r²SCAN+rVV10 predicts that monoclinic C5 Fe1 Te5 (C2/c) has a harmonic mean of the directional hole effective masses of 0.600 m₀.
LDA gives orthorhombic As1 Au2 Cs4 P1 (Amm2) (uniaxial [100] strain of -2.4%) a harmonic mean of the directional hole effective masses of 0.751 m₀.
LAK gives InNbO4 (P2/c) (+1.5% uniaxial strain along [010]) (remark: doubtful) a harmonic mean of the directional hole effective masses of 1.506 m₀.
GAM gives trigonal Al1 As2 Ga2 P1 (P3m1) a harmonic mean of the directional hole effective masses of 0.180 m₀, a GH of 44.65 GPa, a Young's modulus (Voigt–Reuss–Hill average) of 108.4 GPa, an elastic stiffness constant C11 of 129.3 GPa and an elastic stiffness constant C12 of 37.70 GPa.
GGA-PBEsol gives tetragonal Mg1 S1 Te4 Zn4 (I-4m2) (uniaxial [110] strain of +1.5%) a harmonic mean of the directional hole effective masses of 0.249 m₀, a total energy per atom referenced to zero strain of 0.706 meV per atom and a uniaxial stress (tension positive) of 0.592 GPa.
MGGAC gives rhombohedral Br1 Ca4 I1 N2 (R-3m) (remark: doubtful) a harmonic mean of the directional hole effective masses of 1.147 m₀.
TASK gives C5H5ClIAs (P21/m) (remark: doubtful) a harmonic mean of the directional hole effective masses of 5.732 m₀.
LDA predicts that NaBCl4 (Cmcm) has a harmonic mean of the directional hole effective masses of 2.482 m₀.
GFN1-xTB (tight binding) gives hexagonal ordered W0.25Mo0.75Se2 (P-6m2) ((0001)-plane biaxial strain: -1%) (remark: doubtful: it relaxed to a cell whose proportions differ from the given one's by over 8%) a harmonic mean of the directional hole effective masses of 0.946 m₀, a total energy per atom referenced to zero strain of 2.073 meV per atom and an average in-plane stress (σxx + σyy)/2 (tensile > 0) of -1.715 GPa.
WC gives tetragonal O6 Pb1 Sn2 Sr1 (I-42m) a harmonic mean of the directional hole effective masses of 1.357 m₀.
r²SCAN predicts that monoclinic Hf1 Mg2 N4 Zr1 (P2/m) has a harmonic mean of the directional hole effective masses of 0.485 m₀.
LAK gives SrCaS2O8 (R-3) (+0.8% uniaxial strain along [0001]) a harmonic mean of the directional hole effective masses of 2.788 m₀.
r²SCAN-L gives CaPdO3 (P63/mmc) (at 12 GPa) a harmonic mean of the directional hole effective masses of 2.043 m₀.
r²SCAN+D3(BJ) predicts that C2H2N6O4 (P21/c) (at 6 GPa) (remark: doubtful: two programs disagree under rVV10) has a harmonic mean of the directional hole effective masses of 5.000 m₀.
LDA gives monoclinic Al4 N3 P1 (Cm) a harmonic mean of the directional hole effective masses of 0.383 m₀.
HSEsol predicts that triclinic C22H24S2 (P-1) (remark: doubtful) has a harmonic mean of the directional hole effective masses of 3.716 m₀.
r²SCAN predicts that Na2Li2MgZnTe4 (Cm) (+2.4% uniaxial strain along [010]) has a harmonic mean of the directional hole effective masses of 0.589 m₀, a total energy per atom referenced to zero strain of 2.129 meV per atom and a uniaxial stress (tension positive) of 1.035 GPa.
GLLB-SC gives delafossite AgGaO2 (R-3m) ((0001)-plane biaxial strain: +1.5%) (remark: doubtful) a harmonic mean of the directional hole effective masses of 1.119 m₀.
GGA-PBEsol predicts that monoclinic Cd2 Mg1 Te3 (Cc) (uniaxial [010] strain of +1%) has a harmonic mean of the directional hole effective masses of 0.246 m₀, a total energy per atom referenced to zero strain of 0.351 meV per atom and a uniaxial stress (tension positive) of 0.372 GPa.
SOGGA gives rhombohedral Br6 C2 Ca1 O6 S2 (R-3) (remark: doubtful) a harmonic mean of the directional hole effective masses of 1.845 m₀.
r²SCAN+D3(BJ) gives monoclinic C10H4Br2N4S4 (P2_1/c) (3 GPa) a harmonic mean of the directional hole effective masses of 1.055 m₀.
TASK predicts that tetragonal Ge2 O7 Sr3 (I4/mmm) (uniaxial [110] strain of +3%) has a harmonic mean of the directional hole effective masses of 1.537 m₀.
r²SCAN+D3(BJ) gives triclinic C18H4F4N4S4 (P-1) (2 GPa) a harmonic mean of the directional hole effective masses of 1.382 m₀.
GGA-PBEsol predicts that GaSc2N3 (Amm2) (on the lattice of GaAl2N3) has a harmonic mean of the directional hole effective masses of 0.414 m₀.
r²SCAN+rVV10 gives ScSb3Se4Te2 (Cm) (-3% uniaxial strain along [010], other dimensions held) a harmonic mean of the directional hole effective masses of 0.468 m₀.
GGA-PBEsol predicts that MgCd3Te4 (I-42m) (-0.75% biaxial strain in the (110) plane) has a harmonic mean of the directional hole effective masses of 0.223 m₀, a total energy per atom referenced to zero strain of 0.867 meV per atom and an average in-plane stress (σxx + σyy)/2 (tensile > 0) of -0.468 GPa.
GGA-PBEsol predicts that wurtzite-stannite Cu2CdGeS4 (Pmn2_1) (uniaxial [001] strain of -1.6%) has a harmonic mean of the directional hole effective masses of 0.338 m₀, a total energy per atom referenced to zero strain of 1.943 meV per atom and a uniaxial stress (tension positive) of -1.924 GPa.
GGA-PBEsol gives cubic SrTiO3 ([001], [110] shear strain component = +4.5%) (remark: doubtful: two programs disagree under PBEsol) a harmonic mean of the directional hole effective masses of 1.138 m₀.
LAK predicts that monoclinic Lu1 O8 Sc1 Ta2 (P2) ((100)-plane biaxial strain: +0.75%) has a harmonic mean of the directional hole effective masses of 2.282 m₀.
HSE predicts that monoclinic La2 N4 Nb1 O2 Ta1 (Pm) (remark: doubtful) has a harmonic mean of the directional hole effective masses of 1.365 m₀.
PBEsol+D3 gives monoclinic As2 Bi1 Ca4 Sb1 Zn2 (Cm) a harmonic mean of the directional hole effective masses of 0.226 m₀.
HSEsol predicts that cubic Kr (Fm-3m) (remark: doubtful: the result may owe much to the strain of another method's geometry) has a harmonic mean of the directional hole effective masses of 2.826 m₀.